Calculated properties

Q: What does r2SCAN+rVV10 with HSE06 band edges give for BiOCl monolayer supported on Pt(111) (remark: this method failed a lab check: a barrier's change between two contacts, against spectra)?
A: The electron injection barrier is 0.441 eV.

Q: What does r2SCAN with HSE06 band edges give for Er on a ZnO(10-10) substrate (remark: this method failed its lab check; 4f levels left out)?
A: The electron injection barrier is 0.19 eV.

Q: What does r2SCAN with HSE06 band edges give for Mo2B on InAlAs2(001) (remark: this method failed its lab check)?
A: The electron injection barrier is 0.77 eV and the hole injection barrier is 0.59 eV.

Q: What does r2SCAN+rVV10 with HSE06 band edges give for BiOCl monolayer supported on NiSi₂(110) (remark: this method failed a lab check: a barrier's change between two contacts, against spectra)?
A: The electron injection barrier is -0.183 eV.

Task: estimate the r2SCAN with hybrid band edges result for amorphous Nb0.9Zr0.1O2.45 on monolayer WS2 (remark: a learned potential made the glass; this method failed its lab check).
Answer: electron barrier from WS₂ into Nb₀.₉Zr₀.₁O₂.₄₅ -0.074 eV and hole barrier from WS₂ into Nb₀.₉Zr₀.₁O₂.₄₅ 2.881 eV

Q: What does r2SCAN with hybrid band edges give for a film of amorphous SrO on GaP (remark: a learned potential made the glass; this method failed its lab check)?
A: The electron barrier from GaP into SrO is 0.543 eV.

Task: estimate the r2SCAN+rVV10 with HSE06 band edges result for TiSi₂(010) [Fddd] on top of SiO₂(101) [I-42d] (remark: this method failed a lab check: a barrier's change between two metals on one substrate).
Answer: electron injection barrier 2.36 eV and hole injection barrier 5.47 eV

Q: What does r2SCAN+rVV10 with HSE06 band edges give for Pd(111) on LiAlO2(100) (γ-LiAlO2 structure)?
A: The electron injection barrier is 3.61 eV.